Simulation summary

r2SCAN gives GaAs:P (F-43m, N_P = 3.4×10²⁰ cm⁻³, 1.56% of As sites) (periodic array of neutral dopants, at the undoped r2SCAN lattice, no spin-orbit coupling) (remark: not checked against measurements) a L-valley energy relative to the conduction band minimum in the undoped host of 0.410 eV and a shift of the L-point conduction band valley relative to EC after doping of -0.003 eV. TASK on r²SCAN geometries predicts that Si-doped GaSb (F-43m, 6.25% of Ga sites substituted, 1.1×10²¹ cm⁻³) (periodic array of neutral dopants, at the undoped r2SCAN+rVV10 lattice, no spin-orbit coupling) (remark: not checked against measurements) has a L-valley energy relative to the conduction band minimum in the undoped host of 0.225 eV, a shift of the L-point conduction band valley relative to EC after doping of 0.021 eV, a position of the conduction band's Δ minimum (k = 0.81 ΓX) with respect to Ec before doping of 0.683 eV and a doping-induced shift of the conduction band valley at 0.81 of the way from Γ to X relative to the band edge of 0.020 eV.